Simulation summary

When the recoil ejection of N from the surface of copper (111) (clean starting surface, added nitrogen coverage 6.1 nm⁻²) (N atom 0.16 Å below the topmost atom, with 4 N-Cu bonds to the surface, recoil along the outward surface normal, 0.66 nm² cell, 0 K) is calculated with PBEsol on r2SCAN geometries (remark: the same calculation in r2SCAN missed its lab check on differences between elements' cohesive energies), the frozen-geometry removal energy E<sub>rem</sub> of neutral N is 6.11 eV.

We ran r2SCAN on the recoil ejection of AlF from the surface of initially unterminated α-Al<sub>2</sub>O<sub>3</sub>(0001) carrying O-to-2 F replacements at 5.1 per nm² (outward normal kick, whole AlF moiety, anchored by 2 Al-O and 2 Al-F bonds, Al 1.15 Å below the highest atom, 1.37 nm² cell, 0 K) (remark: not checked against measurements) and found that its frozen-geometry removal energy E<sub>rem</sub> of neutral AlF is 11.63 eV.